compound; functional; result
high-k/metal gate stack of TiN, 1.8 nm HfO2 and 0.7 nm interfacial SiO2 with 2 Al at the cap plane, 3 atom(s) missing from the O plane and 4 missing from the contact plane; our DFT code (LDA); "threshold voltage 0.793 V; log₁₀ of the leakage current density through the gate stack -7.85 A/cm²; effective work function φ_eff 5.00 eV; ideal work of adhesion 8.18 J/m^2"
TiC on 1.8 nm HfO2 and 0.7 nm SiO2, oxygen plane with 3 vacant, contact plane with 4 vacant, second plane with 1 O; our DFT code (LDA); "threshold voltage 0.880 V; log₁₀ of the leakage current density through the gate stack -9.30 A/cm²; number of channel carriers per unit area 0.000805 10¹²/cm²; effective work function φ_eff 5.08 eV; ideal work of adhesion 9.76 J/m^2"
TaC on 1.8 nm HfO2 and 0.7 nm SiO2, cap plane with 3 Ti, oxygen plane with 3 N; VASP (PBE); "threshold voltage 0.161 V; log₁₀ of the leakage current density through the gate stack -3.28 A/cm²; effective work function φ_eff 4.37 eV"